Simulation summary

| formula | case | theory | remark | quadrupole coupling C_Q of ¹⁷O [MHz] |
|---|---|---|---|---|
| low-density non-crystalline InGaZnO4 (mass density 5.24 g/cm³) | O atom (bonded to 2 In, 1 Ga and 1 Zn at 1.93 to 2.39 Å), defect-free, quenched sample 1 | LAK on r2SCAN geometries | such values missed their lab check; a learned potential made the glass | 2.40 |